monoclinic ZrO2 [#14], N in an interstitial position (N_i), total magnetic moment 1 μB for q = +4 and 0 μB for q = +3, metastable configuration at q = +4 by hybrid DFT (HSE06) (remark: one charge is never the lowest (negative U); such energies were too low in their lab check) -> vertical luminescence energy for conduction-band electron capture, initial defect charge +4 3.99 eV
monoclinic HfO2, Nb–H complex (Nb_Hf–H_i), N↑ − N↓ equivalent to 0 μB at q = 0 and 1 μB at q = -1 by DD-r2SCAN (remark: the host also self-traps holes; such values missed their lab check) -> vertical emission energy for radiative hole capture at charge state -1 3.69 eV, vertical photoionization energy for hole emission from charge state 0 5.59 eV
4H-SiC, P–C complex (P_C–C_i), C site with quasi-cubic stacking, spin magnetic moments of 1 μB in the +2 charge state and 0 μB in the +1 charge state, with the +1 state in a metastable atomic configuration by HISS (remark: the pair isn't bound at some charges; such values missed their lab check) -> vertical luminescence energy for conduction-band electron capture, initial defect charge +2 1.70 eV, vertical optical transition energy for electron ionization at q = +1 2.78 eV, vertical emission energy for radiative hole capture at charge state +1 0.90 eV, vertical photoionization energy for hole emission from charge state +2 1.98 eV
diamond cubic Si [#227], Sn–F complex (Sn_Si–F_i), total magnetic moment 1 μB for q = 0 and 0 μB for q = -1, metastable configuration at q = 0 by DD-r2SCAN (remark: one charge is never the lowest (negative U); such values missed their lab check) -> vertical luminescence energy for conduction-band electron capture, initial defect charge 0 0.69 eV, vertical optical transition energy for electron ionization at q = -1 1.01 eV, vertical emission energy for radiative hole capture at charge state -1 0.14 eV, vertical photoionization energy for hole emission from charge state 0 0.46 eV